crystal & method & density [g/cm³] \\
\hline
SiO$_{2}$ zeolite TON with 12 bridging CH$_{2}$ groups & r2SCAN-D4 & 1.72 \\